HfZrO₄ [No. 7], C–H complex (C_O–Hᵢ), polar orthorhombic phase, Hf and Zr in alternate (001) planes, charge +3, at a 3-fold site of O, C1 symmetry, local vibrational mode: the highest of 5, mainly a stretch of C-H
functional: RPBE at r2SCAN's lattice
remark: the structure may be metastable in r2SCAN
harmonic wavenumber: 2951 cm-1

bond scission of adsorbed COOH that gives CO₂* and H* on platinum (111)
functional: optB88-vdW//rev-vdW-DF2
remark: not checked against measurements
reaction energy (each species adsorbed separately): -0.04 eV

reaction cyclo[CCCHCHCH]* → CCHCHCHC* on Ru/Si-terminated CsCl-type RuSi(110)
functional: rev-vdW-DF2
C-C distance in the transition state (breaking bond): 1.87 Å
magnitude of the transition state's imaginary frequency (rigid slab): 239 cm-1
net Bader charge on the adsorbate in the transition state: -1.35 e
zero-point correction to the forward barrier: -0.07 eV

HfO₂, oxygen recoil atom, monoclinic baddeleyite structure, axes a < b < c, β = 99°, bonded to 3 Hf, 192-atom cell at 0 K, kicked about 3° off the line of one of its bonds, towards that neighbour, 3° from pointing at a bonded neighbour, 68° from the c axis, on a line that passes 0.1 Å from the Hf atom 2.0 Å ahead
functional: r2SCAN molecular dynamics
greatest kinetic energy of any other atom (after a recoil of 11.9 eV): 2.4 eV
greatest kinetic energy of any other atom (after a recoil of 20.6 eV): 4.8 eV
greatest kinetic energy of any other atom (after a recoil of 29.7 eV): 7.3 eV

B₂H₆ on an initially clean TiO₂(101) surface, anatase polymorph, not dissociated, surface concentration 0.86E14 cm-2
functional: r2SCAN+rVV10
deformation energy of the surface: 0.04 eV
deformation energy of the adsorbate: 0.01 eV
interaction energy of the deformed adsorbate and surface: -0.51 eV
nonlocal dispersion term of the adsorption energy: -0.21 eV

Si₃N₄(0001) (β phase, NH₂: 6.0 nm⁻², NH: 6.0 nm⁻²), surface N atom (bonded to 2 Si, and to Hf of the adsorbate; 1.5 Å below the adsorbate-free surface's top heavy atom) beside the adsorbed product of the step Hf-N-H* + AlMe3 → Hf-N-AlMe2* + CH4 (earlier: HfCl4 binds at N-H and loses Cl as HCl, then NH3 replaces the grafted group's Cl with NH2, releasing HCl (three times)), θ = 0.67 nm⁻²
functional: r2SCAN ΔSCF on r2SCAN+rVV10 geometries
remark: its lab check passed, but had no case like this; the product may have lower forms
core-level N 1s binding energy (from the vacuum level of the adsorbate-free surface, calibrated to one measured line): 399.41 eV
core-level N 1s binding-energy shift (relative to the substrate's own line): -1.01 eV
initial-state part of the N 1s shift (relative to the substrate's own line): -0.92 eV
final-state (screening) part of the N 1s shift (relative to the substrate's own line): -0.09 eV

bare tungsten(110), inhibitor layer of hexamethyldisilazane (bound by SiMe3(NHSiMe3) → Si2C6H18N* + ½ H2), 1.48 nm² supercell
functional: optB88-vdW//r2SCAN+rVV10
remark: r2SCAN+rVV10 missed its lab check on layers' densities and losses; a molecule has in effect broken; its electronic state is in doubt
reaction energy per added molecule (from 2 to 2.7 per nm²): -0.25 eV

zinc-blende InP, As replacing P (As_P), neutral defects at 1e20 cm⁻³
functional: HSE06 (partly with r2SCAN force constants) + T-matrix and Boltzmann transport
remark: the same calculation in r2SCAN missed its lab check
lattice thermal conductivity at 200 K: 71.6 W/(m K)
lattice thermal conductivity at 400 K: 35.6 W/(m K)
lattice thermal conductivity at 600 K: 22.7 W/(m K)

amorphous InGaZnO4 of low density (5.24 g/cm³), O atom (bonded to 1 In and 2 Zn at 1.89 to 2.03 Å), defect-free, quenched sample 7
functional: r2SCAN with semicore states
remark: such values missed their lab check; a learned potential made the glass; the sign means little, as η is near 1
quadrupole coupling C_Q of ¹⁷O: 3.48 MHz

(0001) surface of GaN, hydrogen-terminated away from the reaction site, reaction NH3(g) + C2H5* → NH2* + C2H6(g) (exchange with a surface group; the molecule's H atom bonds to the surface group's C atom, and the rest of the molecule stays on the surface) at a surface Ga atom, θ(H) = 3/4, H adsorbed on a neighbouring Ga atom, in-plane cell area 1.05 nm²
functional: RPBE//r2SCAN+rVV10
remark: not checked against measurements
adsorption energy before reaction (negative if bound): -1.15 eV
reaction energy (from the separated reactants to the separated products): -0.87 eV
reaction energy (from the separated reactants to the adsorbed products, before desorption): -0.60 eV
desorption energy of the gaseous product: -0.27 eV

the reaction Co(EtCp)* + H* → Co* + EtCpH* on Si-terminated CoSi2(111), EtCpH: 1-ethylcyclopentadiene
functional: r2SCAN+rVV10//rev-vdW-DF2
remark: this method puts whole depositions too far uphill
reaction energy (each species adsorbed separately): 0.97 eV

TiO₂ in the rutile structure with Ti partially replaced by Mg and Ta (4 and 8, respectively, in 12 formula units), most favorable arrangement found, cell and ions relaxed, space group P42/mnm, axes referred to ideal rutile, a ≤ b
functional: PBEsol on r2SCAN+rVV10 geometries
remark: not checked against measurements
mean Born effective charge of Ta along a: 6.86 e
mean Born effective charge of Ta along b: 6.86 e
mean Born effective charge of Ta along c: 7.83 e
mean Born effective charge of Mg along a: 2.31 e
mean Born effective charge of Mg along b: 2.31 e
mean Born effective charge of Mg along c: 2.50 e

Cu [No. 225], (501)-oriented surface, miscut from (100), without reconstruction
functional: RPBE on rescaled PBEsol geometries
remark: not checked against measurements
surface energy: 1.3 J/m2
measured: Cu (Fm-3m): mean surface energy = 1.72 J/m² (at melting point)

gas-phase dissociation AlMe2(nBu)⁺ → AlMe(nBu)⁺ + CH3
functional: ωB97M-V//ωB97X-D3(BJ)
remark: not checked against measurements
dissociation energy at 0 K: 1.01 eV

the gas-phase dissociation InHI → InH + I
functional: ωB97M-V//ωB97X-D3(BJ)
remark: not checked against measurements
bond dissociation energy at 0 K: 1.54 eV

gas-phase dissociative electron attachment e⁻ + Ru(OMe)2 → Ru(OMe) + OCH3⁻
functional: CCSD(T)//ωB97X-D3(BJ)
remark: not checked against measurements
thermochemical threshold energy at 0 K: 2.08 eV

H-terminated Si₀.₅Ge₀.₅(100)-(2×1) (one H per dimer atom), reaction Ge-H* + BCl3 → Ge-Cl* + BHCl2, 1.22 nm² supercell
functional: HSE06-D3(BJ)//r2SCAN+rVV10
remark: not checked against measurements; one random arrangement of the alloy
reaction energy (from the separated reactants to the adsorbed products): -0.49 eV
reaction energy (from the separated reactants to the separated products): -0.12 eV
desorption energy of the gaseous product: 0.36 eV

gas-phase reaction SiBr4 → SiBr3 + Br
functional: r2SCAN-D4//PBE0-D3(BJ)
bond dissociation enthalpy at 298 K: 351.8 kJ/mol

bond scission of adsorbed CH₂CHCC that gives CHCHCC* and H* on molybdenum (110)
functional: harmonic transition-state theory on r2SCAN+rVV10//rev-vdW-DF2
remark: the same calculation in rev-vdW-DF2 missed its lab check on barriers
log10 of the forward rate constant in s⁻¹ (200 °C): 8.7
log10 of the forward rate constant in s⁻¹ (300 °C): 9.5
log10 of the forward rate constant in s⁻¹ (400 °C): 10.1
log10 of the backward rate constant in s⁻¹ (300 °C, per site at unit coverages): 5.2

aqueous cleavage of the Si-N bond of Si(NH2)2-NH in the ring Si(NH2)2NH(SiH2NH)2 (a cluster model of silicon nitride) by F⁻, plus 3 explicit H2O, etchant conc. 1 M, proceeding associatively
functional: PBE0-D3(BJ)/SMD//B3LYP-D4
remark: this method missed its lab check; ωB97M-V's Si-N barriers are far below those from measured etch rates
Gibbs energy barrier at 25 °C (largest rise from the reactants or any minimum reached first): 78.3 kJ/mol
log10 of the Eyring rate per bond in s⁻¹ (25 °C, 1 mol/L of etchant): -0.9

(2×1) Si(100) with H on every dimer atom, one each, etch step H2O2(g) → H2O (near the surface, with no covalent bond to it) + O (on its neighbour Ge and a further Si), with the surface's Ge-Si parted (the first reaction of H2O2 near the Si-Ge back bond of (*Ge)(*Si)(*SiH)SiH; Ge in place of one of the site's Si neighbours), 1.18 nm² surface cell
functional: r2SCAN+rVV10
remark: this method missed its lab check on barriers; another bond may react more easily
activation barrier (from the adsorbed state): 0.72 eV
transition-state energy (relative to the separated reactants): 0.44 eV
reverse barrier: 4.65 eV
overall barrier (largest rise from any state to a later one): 0.72 eV

the gas-phase dissociative ionization e⁻ + CH2Cl → CHCl + H⁺ + 2 e⁻
functional: r2SCAN-D4//ωB97X-D3(BJ)
remark: not checked against measurements; a ground state's spin is unsure
thermochemical threshold energy at 0 K: 18.02 eV

CN* adlayer on HfSi(210) (Si termination, b < c < a), surface cell area 1.07 nm²
functional: rev-vdW-DF2
remark: not checked against measurements; at best metastable in rev-vdW-DF2
mean formation energy per adsorbate (7.5 per nm², against CH4(g), NH3(g) and H2(g)): 2.40 eV

Ba-doped, O-deficient tetragonal Hf₀.₅Zr₀.₅O₂ (P42/nmc) with Ba on 6.25% of cation sites and compensating vacancies on 3.12% of O sites, epitaxial constraint: polar phase (111), biaxial strain +2%, orientation of lowest energy for this phase, 1 SQS, Hf₁₅Zr₁₅Ba₂O₆₂
functional: r2SCAN+rVV10
remark: the tetragonal cell is distorted, and is tetragonal only on average
effective coordination number of Ba: 6.9
mean bond length of Ba: 2.601 Å
effective coordination number of Hf: 6.3
mean bond length of Hf: 2.128 Å
effective coordination number of Zr: 6.6
mean bond length of Zr: 2.162 Å

amorphous multicomponent oxide with In, Ga and Zn cations in a mole ratio of 2:1:2, O atom (neighbours Ga at 1.87 Å (which has 5 O), Zn at 1.97 Å (4 O), In at 2.23 Å (5 O), In at 2.31 Å (6 O); 2.96 Å from the defect) at an O vacancy (charge 0; the missing O was bonded to 2 In and 2 Zn; nearest metals Zn at 1.6 Å, Zn at 1.7 Å, In at 1.9 Å, In at 2.6 Å and Ga at 3.4 Å)
functional: LAK on r2SCAN geometries
remark: such values missed their lab check; a learned potential made the glass
quadrupole coupling C_Q of ¹⁷O: -1.66 MHz
field-gradient asymmetry η: 0.71

ZB InAs, Sn replacing As (Sn_As), net charge -1 per defect, number density 1 x 10^20/cm^3, scattering by free charge carriers excluded
functional: HSE06 (partly with r2SCAN force constants) + T-matrix and Boltzmann transport
remark: the same calculation in r2SCAN missed its lab check on dopants that give free carriers; the defect's scattering is probably a little low
mean phonon-defect scattering rate (0.5 THz): 0.039 ns⁻¹
mean phonon-defect scattering rate (1 THz): 1.5 ns⁻¹
mean phonon-defect scattering rate (1.5 THz): 66 ns⁻¹
mean phonon-defect scattering rate (2 THz): 33 ns⁻¹

hydrogenated amorphous silicon nitride (SiN:H) with 20% H (modelled as Si44N62H26), reaction Si-N + H2 → Si-H + H-N of one molecule with one Si-N bond, at one 1.8 Å bond picked as typical, with the attacked Si bonded to 4 N, and the leaving N to 3 Si at angles of 113° and 140° to the bond
functional: r2SCAN on r2SCAN+rVV10 geometries
remark: barely checked against measurements; the glass is a bond-switching model; probably about 0.2 eV too low, to judge by coupled cluster on molecules
transition-state energy (relative to the free gas and the empty glass): 2.57 eV
activation barrier (from the molecule's lowest state beside the bond): 2.39 eV

[Hf(HPO₄)(OH)₃(H₂O)₂]− in water, octahedral, singlet, ligand bound by 1 phosphoryl O, protonated at phosphoryl O; ligand, in any protonation state: phosphate
functional: B3LYP-D4/C-PCM with 12 explicit outer waters
mean bond length from Hf to the ligand's phosphoryl O: 2.083 Å
mean bond length from Hf to hydroxide: 2.044 Å
mean bond length from Hf to water: 2.284 Å
number of hydrogen bonds donated to the outer waters: 5
number of hydrogen bonds accepted from the outer waters: 9

disordered RuO₂ layer on Ru(0001), with 3.8 OH per nm² (a model of ruthenium's native oxide), MoOCl4 adsorbed, 1.57 nm² supercell
functional: optB88-vdW//r2SCAN+rVV10
remark: not checked against measurements; includes a rearrangement of the surface; its electronic state is in doubt; one patch of a glass that a learned potential made
molecular adsorption energy (negative if bound): -2.04 eV

breakup of the free Ru(O₂CH)₃⁻ ion into separated Ru(O₂CH)₂ and O₂CH⁻ fragments
functional: ωB97M-V//ωB97X-D3(BJ)
remark: not checked against measurements
dissociation energy at 0 K: 2.24 eV

clean (111) surface of rhodium, Si atom (bonded to 4 O) of intact adsorbed Si(OEt)4, θ = 1.01 nm⁻²
functional: r2SCAN+rVV10
shortest bond length Si-O: 1.63 Å
longest bond length Si-O: 1.64 Å
height above the adsorbate-free surface's top heavy atom: 2.9 Å

the gas-phase dissociation allyl⁺ → CH2CHCH⁺ (rearranged) + H, parent molecule: allyl radical
functional: ωB97M-V//ωB97X-D3(BJ)
remark: not checked against measurements
dissociation energy at 0 K: 3.81 eV